Calculated properties

Formula & Case & Method & Remark & Result \\
\hline
GaCl3 adsorbed at the bare (110) facet of NiAl & intact molecule, surface coverage 1.08 nm^-2 & r2SCAN+rVV10 & at best metastable, as a reacted form is lower in r2SCAN+rVV10 & shortest bond from adsorbate Cl to surface Al 2.36 Å; shortest bond from adsorbate Ga to surface Ni 2.27 Å; largest change in Ga-Cl bond length on adsorption 0.295 Å \\
SiCl4 adsorbed on amorphous Al2O3 with 7.2 F per nm² & coverage 0.90 per nm², intact & r2SCAN+rVV10 & one small patch, and a learned potential made the glass; the surface is metastable, as it has a lower form & shortest bond from adsorbate Cl to surface Al 2.72 Å; largest change in Si-Cl bond length on adsorption 0.046 Å \\